Simulation summary

Compound & Case & Method & Remark & Result \\
\hline
bare α-quartz SiO2(0001), closed by siloxane bridges & reaction Hf(NEtMe)4 → Hf(NEtMe)3* + NEtMe* (dissociative adsorption), 1.44 nm² cell & RPBE//r2SCAN+rVV10 & r2SCAN+rVV10 missed its lab check on barriers; another bond may react more easily; may be largely strain & ΔE‡_rev 0.14 eV \\
Ge(111), with one H on each top Ge atom & etch step (*Ge)3GeCl + Cl2(g) → (*Ge)2GeCl2 + *GeCl (Cl2 breaking the Ge-Ge back bond), 1.25 nm² cell & HSE06-D3(BJ)//r2SCAN+rVV10 & r2SCAN+rVV10 missed its lab check on barriers; a ligand bridges two atoms, which the equation doesn't show; a lower path may exist; other bonds change too & backward activation energy Ea,b 1.09 eV \\